Computed values

Task: estimate the DFT-r2SCAN result for the (101) face of ZnCu2Br4 [I-42m] (5.0 Å thick layer).
Answer: E_vac − E_VBM 5.6 eV

Q: What does r²SCAN+D3(BJ) give for a two-dimensional (2D) nanosheet of ordered Hf0.25Zr0.75S2 [R-3m] (2-layer)?
A: The E_vac − E_VBM is 6.7 eV.

Task: estimate the HSEsol result for a two-dimensional (2D) nanosheet of Zr3SSe5 [P31m] (2-layer) (remark: doubtful).
Answer: E_vac − E_VBM 6.3 eV

Q: What does DFT-HSE06 give for a two-dimensional (2D) nanosheet of ReMoTaS6?
A: The E_vac − E_VBM is 6.0 eV.

Q: What does N12-SX give for a (11-20) film of ScTlGeCl6 (about 10 Å thick (on the ordered crystal's own axes), with Br for the outermost Cl)?
A: The E_vac − E_VBM is 7.1 eV.

Task: estimate the DFT-HSE06 result for the (110) face of SrHN [I4mm] (10.6 Å thick layer).
Answer: E_vac − E_VBM 2.9 eV

Q: What does DFT (LDA) give for the (010) face of Al2Cs2P2S [C2/m] (7.9 Å thick layer)?
A: The E_vac − E_VBM is 4.0 eV.

Q: What does DFT-HSE06 give for the (001) face of HfCu2BaSe4 [I222] (12.7 Å thick layer)?
A: The E_vac − E_VBM is 5.8 eV.

Q: What does DFT-PBEsol give for the (11-20) face of KPF6 (potassium hexafluorophosphate) [R-3] (7.3 Å thick layer)?
A: The E_vac − E_VBM is 9.2 eV.

Q: What does DFT-PBEsol give for the (010) face of Ga2In2BAs5 [Cm] (4.0 Å thick layer)?
A: The E_vac − E_VBM is 5.2 eV.

Q: What does HISS+SOC give for the (010) face of ordered Mg0.2Cd0.2Zn0.6Te [Cm] (6.6 Å thick layer)?
A: The E_vac − E_VBM is 5.9 eV.

Q: What does r²SCAN+D3(BJ) give for the (11-20) face of LaNa3Cl6 [R-3] (14.0 Å thick layer)?
A: The E_vac − E_VBM is 7.2 eV.

Task: estimate the DFT-r2SCAN result for the (010) face of ThK4O4 [C2/m] (3.7 Å thick layer).
Answer: E_vac − E_VBM 2.5 eV

Q: What does DFT-r2SCAN give for a (001) film of MgZrN2 (about 11 Å thick ({11-20} on the underlying hexagonal axes))?
A: The E_vac − E_VBM is 3.7 eV.

Q: What does DFT-PBEsol give for the (110) surface of YSO [Cmce] (7.7 Å film)?
A: The E_vac − E_VBM is 4.6 eV.

Task: estimate the DFT-PBEsol result for the (010) face of orthorhombic zinc germanium nitride (16.0 Å thick layer).
Answer: E_vac − E_VBM 6.1 eV